{"compound": "La2CuP2O", "space_group": "C2/m, monoclinic", "method": "DFT (r2SCAN)", "d_min(P–first shell) [Å]": 2.217, "d_max from P to its first coordination shell [Å]": 2.332}
{"compound": "ordered InP0.5As0.5", "space_group": "Pm, monoclinic", "method": "DFT (r2SCAN)", "d_min(P–first shell) [Å]": 2.555, "d_max from P to its first coordination shell [Å]": 2.575}
{"compound": "TaAsP", "space_group": "P2/c, monoclinic", "method": "DFT (r2SCAN)", "d_min(P–first shell) [Å]": 2.246, "d_max from P to its first coordination shell [Å]": 2.985}
{"compound": "In2Al4PSb5", "space_group": "Cm", "method": "hybrid DFT (HSE06)", "d_min(P–first shell) [Å]": 2.393, "d_max from P to its first coordination shell [Å]": 2.615}
{"compound": "TiSb3P", "space_group": "Pm, monoclinic", "method": "DFT (r2SCAN)", "d_min(P–first shell) [Å]": 2.434, "d_max from P to its first coordination shell [Å]": 2.823}
{"compound": "C6H6IP", "space_group": "P2_1/m, monoclinic", "method": "HSE06+D3", "d_min(P–first shell) [Å]": 1.717, "d_max from P to its first coordination shell [Å]": 1.722}
{"compound": "ordered Ta0.25Nb0.75As0.5P0.5", "space_group": "C2, monoclinic", "method": "DFT (r2SCAN)", "d_min(P–first shell) [Å]": 2.528, "d_max from P to its first coordination shell [Å]": 2.569}
{"compound": "Ga3In3P2Sb4", "space_group": "Cm, monoclinic", "method": "DFT (PBEsol)", "d_min(P–first shell) [Å]": 2.438, "d_max from P to its first coordination shell [Å]": 2.633}
{"compound": "FePSe", "space_group": "P2_1/c, monoclinic", "method": "hybrid DFT (HSE06)", "d_min(P–first shell) [Å]": 2.287, "d_max from P to its first coordination shell [Å]": 2.330}